Task: estimate the PBEsol result for a neutral lanthanum antisite on the rubidium site in rhombohedral RbLaS2 [R-3m] (under -2% of biaxial strain in the (0001) plane, 28-atom cell) (remark: doubtful).
Answer: net spin magnetic moment per cell 0.075 Bohr magnetons

Q: What does PBEsol give for the (010) face of β-Ag2Te (6.6 Å film)?
A: The ionization energy is 4.84 eV.

Task: estimate the r²SCAN+rVV10 result for a neutral vacant tin site in delta-AuSn (32-atom cell, Au-rich) (remark: doubtful: it includes the strain energy of another functional's geometry).
Answer: E_f 1.33 eV

Q: What does PBEsol give for the (010) surface of FeNiGe2 [Pmn21] (5.5 Å film) (remark: doubtful)?
A: The workfunction is 4.88 eV.

Task: estimate the PBEsol result for the (111) face of L12 Ni3Fe [Pm-3m] (4.0 Å film).
Answer: mean distance to the closest neighbouring atom 2.385 angstrom, extent of the slab's atomic coordinates along the surface normal 1.951 angstrom and minimum nearest-neighbour distance 2.385 angstrom

Q: What does SevenNet-0 (machine-learned potential) give for trigonal ZrNb2Mn8Al [P3m1]?
A: The elastic-constant Debye temperature T_D is 275.8 K.

Q: What does PBEsol+D3(BJ) give for the (100) face of tetragonal CaBe2Ge2 [P4/nmm] (12.1 Å film) (remark: doubtful: it includes the strain energy of another functional's geometry)?
A: The surface formation energy is 1.45 J m⁻².

Task: estimate the optB86b-vdW result for the (001) face of orthorhombic Ru2Si [Pnma] (7.4 Å film).
Answer: workfunction 4.84 eV

Q: What does PBEsol give for the (001) face of tetragonal FeF2 [P42/mnm] (5.6 Å film) (remark: not the ground state)?
A: The surface formation energy is 0.46 J m⁻².

Q: What does revPBE give for a (001) film of RbBH4 (about 10 Å thick (on the ordered crystal's own axes), with Cl for the outermost H)?
A: The electron affinity (EA) is 2.54 eV.

Task: estimate the rev-vdW-DF2 result for the (11-20) face of trigonal CaGe2 [P-3m1] (18.3 Å film) (remark: doubtful: the k-mesh, or the interpolation on it, may be too coarse).
Answer: workfunction 4.13 eV

Q: What does LDA give for a nitrogen substitutional on oxygen (2-fold site) in orthorhombic PbTiO3 [Cmm2] (under -2.4% of biaxial strain in the (110) plane, 1 in 24)?
A: The net spin magnetic moment per cell is 1 Bohr magnetons and the largest local spin magnetic moment μ_spin is 0.589 Bohr magnetons.